Calculated properties

## tetragonal Ga2AgRh4Fe in P4/mmm
PET-OMat-S (machine-learned potential) results
min. optical phonon freq. at Γ (imag. as negative): 79.89 1/cm